formula  system  method  remark  result
amorphous SiO2 functionalized with 4.1 Si-CH3 groups per square nanometer  reaction HfCp(NMe2)3 → Hf(C5H5)(NMe2)2* + NMe2* (opening one of the surface's Si-O bonds; HfCp(NMe2)3 = (cyclopentadienyl)tris(dimethylamido)hafnium), 1.45 nm² cell  r²SCAN+rVV10  may include the release of crowding strain; one patch of a glass that a learned potential made; the slab may have a lower form  Hf–O bond length of the newly formed bond in the product 1.97 Å; N–Si bond length of the newly formed bond in the product 1.69 Å
hydroxylated m-HfO2(-111) (2.3 terminal OH nm⁻², 2.3 bridging OH nm⁻²)  reaction (O)2Hf(NEtMe)2* + H2O → (O)2Hf(NEtMe)(OH)* + HNEtMe (co-reactant's ligand exchange; following O-H* + Hf(NEtMe)4 → O-Hf(NEtMe)3* + HNEtMe and then O-H* + O-Hf(NEtMe)3* → (O)2Hf(NEtMe)2* + HNEtMe; the grafted Hf is bonded to three O of the surface), 1.31 nm² cell  r²SCAN+rVV10  -  length of the newly formed Hf-O bond in the product 2.22 Å; length of the newly formed H-O bond in the product 0.96 Å
β-Si3N4(0001) with 6.0 OH/nm² and 6.0 NH/nm²  reaction O-H* + HfCp(OMe)3 → O-Hf(C5H5)(OMe)2* + MeOH (HfCp(OMe)3 = (cyclopentadienyl)trimethoxohafnium), 1.50 nm² cell  r²SCAN+rVV10  the slab has a lower form  Hf–O bond length of the newly formed bond in the product 1.96 Å
a-TiO2 with a surface OH coverage of 4.1 per nm²  reaction Hf(OiPr)4 → Hf(OiPr)3* + OiPr* (Hf(OiPr)4 = tetraisopropoxohafnium), 1.46 nm² cell  r²SCAN+rVV10  one patch of a glass that a learned potential made  Hf–O bond length of the newly formed bond in the product 2.15 Å; O–Ti bond length of the newly formed bond in the product 1.77 Å
hydroxylated m-ZrO2(-111), bridging OH coverage 4.5 nm⁻²  reaction O-H* + Hf(MeCp)2Me2 → O-Hf(MeCp)Me2* + MeCpH (Hf(MeCp)2Me2 = dimethylbis(methylcyclopentadienyl)hafnium), 1.33 nm² cell  r²SCAN+rVV10  -  Hf–O bond length of the newly formed bond in the product 1.91 Å
clean w-ZnO(10-10)  reaction HfCl4 → HfCl3* + Cl* (dissociative adsorption), 1.34 nm² cell  r²SCAN+rVV10  -  length of the newly formed Hf-O bond in the product 2.02 Å; length of the newly formed Cl-Zn bond in the product 2.30 Å